Calculated properties

compound & space group & method & remark & ΔH$_f$ [eV per atom] \\
\hline
Sr$_2$ZrRuO$_6$ & P4/mmm & LDA & doubtful & -2.87 \\
RbAu$_2$Br$_3$ & Cmcm & PBE & - & -0.64 \\
HfZrSnO6 (hafnium zirconium tin oxide) & P3m1, trigonal & vdW-DF-cx & doubtful: it includes the strain energy of another functional's geometry & -2.97 \\
MgPd$_5$P & P4/mmm & PET-OMat-S (machine-learned potential) & - & -0.60 \\